DFT results

ordered Ta<sub>1.5</sub>Nb<sub>0.5</sub>C (P2<sub>1</sub>/m) / r²SCAN / DOS near E<sub>F</sub> (about ±0.4 eV) 0.275 states/eV per atom / energy relative to the P2/m ordering -0.153 meV per atom
MoWN2 (P-6) / r²SCAN / DOS near E<sub>F</sub> (about ±0.4 eV) 0.775 states/eV per atom
NbMo5N6 (C2/m), -3% uniaxial strain along [001] / PBEsol / DOS near E<sub>F</sub> (about ±0.4 eV) 0.432 states/eV per atom / strain energy 20.33 meV per atom / applied uniaxial stress (σ > 0 for tension) -21.95 GPa
TaWSe<sub>4</sub> (P-3m1) / rSCAN / DOS near E<sub>F</sub> (about ±0.4 eV) 0.332 states/eV per atom
NbO8Ti2W (P2/m) / PBE / DOS near E<sub>F</sub> (about ±0.4 eV) 0.520 states/eV per atom
Pd<sub>2</sub>PBr (P-6m2) / LDA (remark: doubtful) / DOS near E<sub>F</sub> (about ±0.4 eV) 0.681 states/eV per atom
Lu<sub>2</sub>Zn<sub>17</sub> (R-3m) / PBEsol / DOS near E<sub>F</sub> (about ±0.4 eV) 0.244 states/eV per atom
ordered LiCuP<sub>0.25</sub>As<sub>0.75</sub> (Amm2) / MS2 / DOS near E<sub>F</sub> (about ±0.4 eV) 0.319 states/eV per atom